Q: What does PBEsol give for the band of the bend of OH bonded to Si (mixed with the Si-O stretch of OH bonded to Si; motion of the slab's own bonds; the higher in wavenumber of 2 such; one mode per cell) at the reacting site before the step O-MoOCl3* + H2O → O-MoOCl2(OH)* + HCl (earlier: MoOCl4 binds at O-H and loses Cl as HCl) on α-cristobalite SiO₂(101) with a single-silanol density of 4.9 nm⁻² (in-plane cell area of 1.6 nm²) (remark: such values missed their lab check in r2SCAN+rVV10)?
A: The harmonic frequency is 942 1/cm.